Calculated properties

* DyPt2Si2 in I4/mmm, (102) surface: r2SCAN meta-GGA surface energy per unit area 1.34 J/m2
* hexagonal YGa₂ in P6/mmm, #191, (112̄2) surface: r2SCAN meta-GGA surface energy per unit area 1.25 J/m2
* tetragonal MgNi₄As₂ in P4₂/mnm, #136, (1 0 1) surface, spin polarisation off: r2SCAN meta-GGA surface energy per unit area 1.27 J/m2
* tetragonal CaCo₂Ge₂ in I4/mmm, #139, (0 0 1) surface: r2SCAN meta-GGA surface energy per unit area 1.20 J/m2
* monoclinic Y₃Ni₃Ga₈ in Cm, #8, (0 0 1) surface, spin polarisation off: DFT (PBEsol) surface energy per unit area 1.32 J/m2
* hexagonal Rb₂S₂ in P6̄2m, #189, (101̄2) surface: r2SCAN meta-GGA surface energy per unit area 0.27 J/m2
* tetragonal Sc₂IrIn₈ in P4/mmm, #123, (1 1 3) surface: r2SCAN meta-GGA surface energy per unit area 0.75 J/m2
* tetragonal Ba₃V₂O₇ in I4/mmm, #139, (0 0 1) surface: r2SCAN meta-GGA surface energy per unit area 0.37 J/m2
* Na2Zn2Si2O7 in C2221, (001) surface: r2SCAN meta-GGA (remark: may be polar) surface energy per unit area 1.20 J/m2
* Zn3MnS4 in P3m1, (10-10) surface: r²SCAN+rVV10 surface energy per unit area 0.65 J/m2
* ScV2Ga4 in I4/mmm, (110) surface: r2SCAN meta-GGA surface energy per unit area 1.61 J/m2
* tetragonal HfO₂ in P4₂/nmc, #137, (1 0 1) surface: r²SCAN+rVV10 surface energy per unit area 1.54 J/m2
* rhombohedral SrAl₂Sb₂O₇ in R3̄, #148, (112̄0) surface: r2SCAN meta-GGA surface energy per unit area 0.94 J/m2
* orthorhombic Mn₂CoGe in Imm2, #44, (0 1 0) surface: r2SCAN meta-GGA surface energy per unit area 1.53 J/m2
* L21 Fe₂TiGa, (1 1 1) surface: r2SCAN meta-GGA surface energy per unit area 1.91 J/m2
* LiNbO3-type LiUO₃, (011̄2) surface: r2SCAN meta-GGA (remark: may be polar) surface energy per unit area 1.03 J/m2
* Heusler LiNi2Ge in Fm-3m, (210) surface, no spin: r2SCAN meta-GGA surface energy per unit area 1.50 J/m2
* triclinic Hf₃Ni₇ in P1̄, #2, (1 0 1) surface, spin polarisation off: r2SCAN meta-GGA surface energy per unit area 2.40 J/m2
* monoclinic ordered MgSe₀.₂S₀.₈ in C2/m, #12, (3 1 2̄) surface: r2SCAN meta-GGA surface energy per unit area 0.46 J/m2
* hexagonal V₃C in P6₃22, #182, (112̄1) surface: r2SCAN meta-GGA surface energy per unit area 2.84 J/m2
* fluorite-type RaF₂, (1 1 1) surface: r²SCAN+rVV10 surface energy per unit area 0.40 J/m2
* rhombohedral NaInSe₂ in R3̄m, #166, (101̄1) surface: r²SCAN+rVV10 surface energy per unit area 0.53 J/m2
* monoclinic ordered CdGeAs₁.₅P₀.₅ in C2, #5, (2 0 1̄) surface: r2SCAN meta-GGA surface energy per unit area 0.69 J/m2
* tetragonal Ho₂O₂Te in I4/mmm, #139, (0 0 1) surface: r2SCAN meta-GGA surface energy per unit area 0.72 J/m2